Computed values

Within r2SCAN, the (N_O–Sn_Hf) defect complex in monoclinic hafnium(IV) oxide (+1 charge state, on the oxygen site with 3 hafnium neighbors between 2.04 and 2.14 Å) is found to have a Hf Bader charge (one atom, 3.7 Å from the defect center) of 2.65 e, an O Bader charge (one atom, 4.0 Å from the defect center) of -1.35 e, an O Bader charge (one atom, 4.4 Å from the defect center) of -1.34 e and an O Bader charge (one atom, 4.9 Å from the defect center) of -1.31 e.